First-principles data

Task: estimate the r2SCAN+rVV10 result for the (110) surface of K2NiF6 (space group Fm-3m) (5.7 Å film).
Answer: electron affinity 5.97 eV

Q: What does DFT-HSE06 give for the ordered Mg$_{0.8}$Cd$_{0.2}$Te (11$\bar{2}$0) surface (space group No. 160) (9.1-Å-thick slab)?
A: The calculated band gap is 3.04 eV.

Task: estimate the DFT-PBEsol result for the Al1 In2 N3 (10$\bar{1}$0) surface (space group No. 164) (10.9-Å-thick slab).
Answer: surface energy 2.10 J/m²

Q: What does DFT-r2SCAN give for the La2 Ni1 O6 Zn1 (11$\bar{2}$0) surface (space group No. 148) (5.5-Å-thick slab)?
A: The ionization energy is 6.31 eV.

Q: What does SevenNet-0 (machine-learned potential) give for a neutral Ti vacancy defect (site 1 of 2) in N1 Te1 Ti3 (space group No. 63) (30-atom supercell, referenced to the pure elements)?
A: The formation energy is 2.45 eV.

Task: estimate the DFT-HSE06 result for a substitutional W impurity at the Zr site (site 1 of 2) in ordered Hf$_{0.5}$Zr$_{0.375}$Ti$_{0.125}$ (space group No. 31) (1 of 12 replaced).
Answer: density of states within about 0.4 eV of the Fermi level 0.689 states/eV per atom

Task: estimate the DFT-PBEsol result for a neutral P vacancy defect in P1 Pt5 Sc1 (space group No. 123) (28-atom host supercell).
Answer: density of states within about 0.4 eV of the Fermi level 0.484 states/eV per atom

Q: What does SCAN+rVV10 give for a neutral Se vacancy defect in Np1 O1 Se1 (space group No. 129) (24-atom supercell, referenced to the pure elements) (remark: doubtful: it includes the strain energy of another functional's geometry)?
A: The formation energy is 1.92 eV.